First-principles data

barium tellurium oxide glass (Ba/(Ba+Te) = 0.1) / r2SCAN+rVV10 (remark: a learned potential made the glass; this method failed its lab check; its conductivities tend to be low) / kAF (T = 600 K): 0.548 W m⁻¹ K⁻¹
TiGeTaOx glass (Ti:Ge:Ta = 38:33:29) / r2SCAN+rVV10 (remark: a learned potential made the glass; this method failed its lab check; its conductivities tend to be low) / kAF (T = 600 K): 0.856 W m⁻¹ K⁻¹
zinc silicon oxide glass (Si/(Zn+Si) = 0.2) / r2SCAN+rVV10 (remark: a learned potential made the glass; this method failed its lab check; its conductivities tend to be low) / kAF (T = 100 K): 0.434 W m⁻¹ K⁻¹ / kAF (T = 150 K): 0.545 W m⁻¹ K⁻¹ / kAF (T = 200 K): 0.615 W m⁻¹ K⁻¹ / kAF (T = 250 K): 0.662 W m⁻¹ K⁻¹ / kAF (T = 400 K): 0.738 W m⁻¹ K⁻¹ / kAF (T = 500 K): 0.762 W m⁻¹ K⁻¹
hafnium barium oxide glass (Ba/(Hf+Ba) = 0.19) / r2SCAN+rVV10 (remark: a learned potential made the glass; this method failed its lab check; its conductivities tend to be low) / kAF (T = 100 K): 0.352 W m⁻¹ K⁻¹ / kAF (T = 150 K): 0.473 W m⁻¹ K⁻¹ / kAF (T = 200 K): 0.565 W m⁻¹ K⁻¹ / kAF (T = 250 K): 0.632 W m⁻¹ K⁻¹ / kAF (T = 400 K): 0.739 W m⁻¹ K⁻¹ / kAF (T = 500 K): 0.772 W m⁻¹ K⁻¹
amorphous Sb57Te43 / r2SCAN+rVV10 (remark: a learned potential made the glass; this method failed its lab check; its conductivities tend to be low) / kAF (T = 600 K): 0.170 W m⁻¹ K⁻¹
amorphous Al78La22 oxide / r2SCAN+rVV10 (remark: a learned potential made the glass; this method failed its lab check; its conductivities tend to be low) / kAF (T = 600 K): 1.24 W m⁻¹ K⁻¹
amorphous Si60Ca40 oxide / r2SCAN+rVV10 (remark: a learned potential made the glass; this method failed its lab check; its conductivities tend to be low) / kAF (T = 100 K): 0.451 W m⁻¹ K⁻¹ / kAF (T = 150 K): 0.607 W m⁻¹ K⁻¹ / kAF (T = 200 K): 0.707 W m⁻¹ K⁻¹ / kAF (T = 250 K): 0.776 W m⁻¹ K⁻¹ / kAF (T = 400 K): 0.893 W m⁻¹ K⁻¹ / kAF (T = 500 K): 0.934 W m⁻¹ K⁻¹
yttrium hafnium oxide glass (Hf/(Y+Hf) = 0.1) / r2SCAN+rVV10 (remark: a learned potential made the glass; this method failed its lab check; its conductivities tend to be low) / kAF (T = 100 K): 0.496 W m⁻¹ K⁻¹ / kAF (T = 150 K): 0.672 W m⁻¹ K⁻¹ / kAF (T = 200 K): 0.786 W m⁻¹ K⁻¹ / kAF (T = 250 K): 0.860 W m⁻¹ K⁻¹ / kAF (T = 400 K): 0.967 W m⁻¹ K⁻¹ / kAF (T = 500 K): 0.997 W m⁻¹ K⁻¹
As–Se–S glass (39 at.% As, 42 at.% Se and 19 at.% S) / r2SCAN+rVV10 (remark: a learned potential made the glass; this method failed its lab check; its conductivities tend to be low) / kAF (T = 600 K): 0.149 W m⁻¹ K⁻¹
GeSbTe glass (atomic ratio Ge:Sb:Te = 22.2:22.2:55.6) / r2SCAN+rVV10 (remark: a learned potential made the glass; this method failed its lab check; its conductivities tend to be low) / kAF (T = 600 K): 0.161 W m⁻¹ K⁻¹
Al-Si-O-N glass (cation ratio Al:Si = 50:50, N/(N+O) = 0.07) / r2SCAN+rVV10 (remark: a learned potential made the glass; this method failed its lab check; its conductivities tend to be low) / kAF (T = 100 K): 0.484 W m⁻¹ K⁻¹ / kAF (T = 150 K): 0.719 W m⁻¹ K⁻¹ / kAF (T = 200 K): 0.891 W m⁻¹ K⁻¹ / kAF (T = 250 K): 1.02 W m⁻¹ K⁻¹ / kAF (T = 400 K): 1.24 W m⁻¹ K⁻¹ / kAF (T = 500 K): 1.31 W m⁻¹ K⁻¹
amorphous Hf60Ti40 oxide / r2SCAN+rVV10 (remark: a learned potential made the glass; this method failed its lab check; its conductivities tend to be low) / kAF (T = 100 K): 0.400 W m⁻¹ K⁻¹ / kAF (T = 150 K): 0.576 W m⁻¹ K⁻¹ / kAF (T = 200 K): 0.712 W m⁻¹ K⁻¹ / kAF (T = 250 K): 0.813 W m⁻¹ K⁻¹ / kAF (T = 400 K): 0.978 W m⁻¹ K⁻¹ / kAF (T = 500 K): 1.03 W m⁻¹ K⁻¹
HfAlSiOx glass (Hf:Al:Si = 53:27:20) / r2SCAN+rVV10 (remark: a learned potential made the glass; this method failed its lab check; its conductivities tend to be low) / kAF (T = 600 K): 0.902 W m⁻¹ K⁻¹
amorphous C83Si10N7 at 3.096 g/cm³ / r2SCAN+rVV10 (remark: a learned potential made the glass; the glass is under strong stress; this method failed its lab check; its conductivities tend to be low) / kAF (T = 100 K): 0.428 W m⁻¹ K⁻¹ / kAF (T = 150 K): 0.790 W m⁻¹ K⁻¹ / kAF (T = 200 K): 1.14 W m⁻¹ K⁻¹ / kAF (T = 250 K): 1.46 W m⁻¹ K⁻¹ / kAF (T = 400 K): 2.11 W m⁻¹ K⁻¹ / kAF (T = 500 K): 2.36 W m⁻¹ K⁻¹
amorphous Sb49Ge19Te32 / r2SCAN+rVV10 (remark: a learned potential made the glass; this method failed its lab check; its conductivities tend to be low) / kAF (T = 600 K): 0.166 W m⁻¹ K⁻¹
Sn–Ge–Te glass (12 at.% Sn, 50 at.% Ge and 38 at.% Te) / r2SCAN+rVV10 (remark: a learned potential made the glass; this method failed its lab check; its conductivities tend to be low) / kAF (T = 600 K): 0.185 W m⁻¹ K⁻¹
HfLaAlOx glass (Hf:La:Al = 56:23:21) / r2SCAN+rVV10 (remark: a learned potential made the glass; this method failed its lab check; its conductivities tend to be low) / kAF (T = 600 K): 0.930 W m⁻¹ K⁻¹
In–Sb–Se glass (18 at.% In, 6 at.% Sb and 76 at.% Se) / r2SCAN+rVV10 (remark: a learned potential made the glass; this method failed its lab check; its conductivities tend to be low) / kAF (T = 600 K): 0.171 W m⁻¹ K⁻¹
ZrAlHfOx glass (Zr:Al:Hf = 48:31:21) / r2SCAN+rVV10 (remark: a learned potential made the glass; this method failed its lab check; its conductivities tend to be low) / kAF (T = 100 K): 0.425 W m⁻¹ K⁻¹ / kAF (T = 150 K): 0.618 W m⁻¹ K⁻¹ / kAF (T = 200 K): 0.764 W m⁻¹ K⁻¹ / kAF (T = 250 K): 0.870 W m⁻¹ K⁻¹ / kAF (T = 400 K): 1.04 W m⁻¹ K⁻¹ / kAF (T = 500 K): 1.10 W m⁻¹ K⁻¹
Ge–As–Se glass (38 at.% Ge, 7 at.% As and 55 at.% Se) / r2SCAN+rVV10 (remark: a learned potential made the glass; this method failed its lab check; its conductivities tend to be low) / kAF (T = 100 K): 0.159 W m⁻¹ K⁻¹ / kAF (T = 150 K): 0.171 W m⁻¹ K⁻¹ / kAF (T = 200 K): 0.176 W m⁻¹ K⁻¹ / kAF (T = 250 K): 0.179 W m⁻¹ K⁻¹ / kAF (T = 400 K): 0.182 W m⁻¹ K⁻¹ / kAF (T = 500 K): 0.183 W m⁻¹ K⁻¹
AlYHfOx glass (Al:Y:Hf = 59:29:12) / r2SCAN+rVV10 (remark: a learned potential made the glass; this method failed its lab check; its conductivities tend to be low) / kAF (T = 600 K): 1.18 W m⁻¹ K⁻¹
amorphous Si66Zr19La15 oxynitride with 59% N / r2SCAN+rVV10 (remark: a learned potential made the glass; this method failed its lab check; its conductivities tend to be low) / kAF (T = 600 K): 0.986 W m⁻¹ K⁻¹
amorphous Sn66Si20Mg14 oxide / r2SCAN+rVV10 (remark: a learned potential made the glass; this method failed its lab check; its conductivities tend to be low) / kAF (T = 600 K): 0.826 W m⁻¹ K⁻¹
HfSiLuAlOx glass (Hf:Si:Lu:Al = 50:23:16:11) / r2SCAN+rVV10 (remark: a learned potential made the glass; this method failed its lab check; its conductivities tend to be low) / kAF (T = 600 K): 0.777 W m⁻¹ K⁻¹
tantalum yttrium oxide glass (Y/(Ta+Y) = 0.11) / r2SCAN+rVV10 (remark: a learned potential made the glass; this method failed its lab check; its conductivities tend to be low) / kAF (T = 100 K): 0.376 W m⁻¹ K⁻¹ / kAF (T = 150 K): 0.499 W m⁻¹ K⁻¹ / kAF (T = 200 K): 0.587 W m⁻¹ K⁻¹ / kAF (T = 250 K): 0.652 W m⁻¹ K⁻¹ / kAF (T = 400 K): 0.764 W m⁻¹ K⁻¹ / kAF (T = 500 K): 0.802 W m⁻¹ K⁻¹
amorphous As21Si15Te64 / r2SCAN+rVV10 (remark: a learned potential made the glass; this method failed its lab check; its conductivities tend to be low) / kAF (T = 100 K): 0.108 W m⁻¹ K⁻¹ / kAF (T = 150 K): 0.112 W m⁻¹ K⁻¹ / kAF (T = 200 K): 0.113 W m⁻¹ K⁻¹ / kAF (T = 250 K): 0.114 W m⁻¹ K⁻¹ / kAF (T = 400 K): 0.115 W m⁻¹ K⁻¹ / kAF (T = 500 K): 0.115 W m⁻¹ K⁻¹
amorphous InGaZnO4 / r2SCAN+rVV10 (remark: a learned potential made the glass; this method failed its lab check; its conductivities tend to be low) / kAF (T = 100 K): 0.462 W m⁻¹ K⁻¹ / kAF (T = 150 K): 0.595 W m⁻¹ K⁻¹ / kAF (T = 200 K): 0.682 W m⁻¹ K⁻¹ / kAF (T = 250 K): 0.742 W m⁻¹ K⁻¹ / kAF (T = 400 K): 0.833 W m⁻¹ K⁻¹ / kAF (T = 500 K): 0.860 W m⁻¹ K⁻¹
Sn–As–Sb–Se glass (8 at.% Sn, 18 at.% As, 11 at.% Sb and 63 at.% Se) / r2SCAN+rVV10 (remark: a learned potential made the glass; this method failed its lab check; its conductivities tend to be low) / kAF (T = 600 K): 0.155 W m⁻¹ K⁻¹
amorphous In17Ge15Se68 / r2SCAN+rVV10 (remark: a learned potential made the glass; this method failed its lab check; its conductivities tend to be low) / kAF (T = 100 K): 0.140 W m⁻¹ K⁻¹ / kAF (T = 150 K): 0.148 W m⁻¹ K⁻¹ / kAF (T = 200 K): 0.152 W m⁻¹ K⁻¹ / kAF (T = 250 K): 0.154 W m⁻¹ K⁻¹ / kAF (T = 400 K): 0.156 W m⁻¹ K⁻¹ / kAF (T = 500 K): 0.157 W m⁻¹ K⁻¹
amorphous C65H22Si13 at 2.106 g/cm³ / r2SCAN+rVV10 (remark: a learned potential made the glass; this method failed its lab check; its conductivities tend to be low) / kAF (T = 600 K): 1.34 W m⁻¹ K⁻¹
Ge–Si–As–Se glass (28 at.% Ge, 24 at.% Si, 8 at.% As and 40 at.% Se) / r2SCAN+rVV10 (remark: a learned potential made the glass; this method failed its lab check; its conductivities tend to be low) / kAF (T = 100 K): 0.177 W m⁻¹ K⁻¹ / kAF (T = 150 K): 0.193 W m⁻¹ K⁻¹ / kAF (T = 200 K): 0.200 W m⁻¹ K⁻¹ / kAF (T = 250 K): 0.204 W m⁻¹ K⁻¹ / kAF (T = 400 K): 0.209 W m⁻¹ K⁻¹ / kAF (T = 500 K): 0.210 W m⁻¹ K⁻¹
Ge–Te–S glass (42 at.% Ge, 20 at.% Te and 38 at.% S) / r2SCAN+rVV10 (remark: a learned potential made the glass; this method failed its lab check; its conductivities tend to be low) / kAF (T = 600 K): 0.180 W m⁻¹ K⁻¹